{"formula": "ordered CdS0.5Se0.5", "sg": "Cm", "case": "neutral Cd vacancy (site 2 of 4), 32-atom cell, from the pure elements", "xc": "r2SCAN+SOC", "remark": "doubtful: it includes the strain energy of another functional's geometry", "defect formation energy [eV]": 4.2}
{"formula": "ordered Cs0.5Rb0.5C", "sg": "Pnma", "case": "neutral Cs-on-Rb antisite, 32-atom cell, from the pure elements", "xc": "DFT (LDA)", "remark": "doubtful: it includes the strain energy of another functional's geometry", "defect formation energy [eV]": -0.1}
{"formula": "SrMg3Cu", "sg": "P21/m", "case": "neutral Sr vacancy, 60-atom cell, from the pure elements", "xc": "BLYP", "remark": "doubtful: it includes the strain energy of another functional's geometry", "defect formation energy [eV]": 1.5}
{"formula": "BaMg2InGa", "sg": "I4mm", "case": "neutral Mg vacancy, 25-atom cell, from the pure elements", "xc": "hybrid DFT (HSE06)", "remark": "doubtful: it includes the strain energy of another functional's geometry", "defect formation energy [eV]": 1.6}
{"formula": "Na2SO3", "sg": "P-3", "case": "neutral O self-interstitial, 36-atom cell, from the pure elements", "xc": "DFT (PBEsol)", "defect formation energy [eV]": -2.5}
{"formula": "Nb2CuC", "sg": "P63/mmc", "case": "neutral Nb vacancy, 32-atom cell, from the pure elements", "xc": "PET-MAD-S 1.6 (machine-learned potential)", "defect formation energy [eV]": 3.6}
{"formula": "ordered Hf0.25Zr0.75Se1.5Te0.5", "sg": "P3m1", "case": "neutral Se self-interstitial, 36-atom cell, from the pure elements", "xc": "rVV10", "defect formation energy [eV]": 1.5}
{"formula": "MgSc6Cu5", "sg": "Cmmm", "case": "neutral Sc-on-Cu antisite (site 3 of 3), 36-atom cell, from the pure elements", "xc": "r2SCAN+D3(BJ)", "defect formation energy [eV]": 1.7}
{"formula": "Ba3CaF8", "sg": "I4/mmm", "case": "neutral F vacancy, 24-atom cell, from the pure elements", "xc": "hybrid DFT (HSE06)", "remark": "doubtful: it includes the strain energy of another functional's geometry", "defect formation energy [eV]": 6.6}
{"formula": "Zr4O", "sg": "Pm-3m", "case": "neutral Zr vacancy (12-fold site), 40-atom cell, O-rich", "xc": "DFT (r2SCAN)", "defect formation energy [eV]": 1.3}
{"formula": "ordered Ge0.75Si0.25", "sg": "P21/m", "case": "neutral Si vacancy, under +2% of biaxial strain in the (001) plane ({10-10} on the underlying hexagonal axes), 32-atom cell, Ge-rich", "xc": "DFT (PBEsol)", "remark": "doubtful: a label or description may not fit the structure that was computed", "defect formation energy [eV]": 2.6}
{"formula": "CdZn5S6", "sg": "R3", "case": "neutral H in an interstitial position, 24-atom cell, from the pure elements", "xc": "DFT (PBEsol)", "defect formation energy [eV]": 2.1}
{"formula": "ordered In0.5Al0.5As0.5Sb0.5", "sg": "Cm", "case": "neutral In vacancy (next to 3 As and 1 Sb), 32-atom cell, from the pure elements", "xc": "r2SCAN+SOC", "remark": "doubtful: it includes the strain energy of another functional's geometry", "defect formation energy [eV]": 3.3}
{"formula": "SrRh6SbAs3", "sg": "P-6m2", "case": "neutral Rh vacancy (4-fold site), 33-atom cell, from the pure elements", "xc": "MACE-MPA-0 (machine-learned potential)", "defect formation energy [eV]": 0.7}
{"formula": "CuSbSe", "sg": "Pnma", "case": "neutral Sb vacancy, 24-atom cell, from the pure elements", "xc": "mBEEF", "remark": "doubtful: it includes the strain energy of another functional's geometry", "defect formation energy [eV]": 1.2}
{"formula": "Y3Te2S2", "sg": "P-1", "case": "neutral Y vacancy (next to 3 S and 3 Te), 35-atom cell, from the pure elements", "xc": "hybrid DFT (HSE06)", "remark": "doubtful: it includes the strain energy of another functional's geometry", "defect formation energy [eV]": 2.8}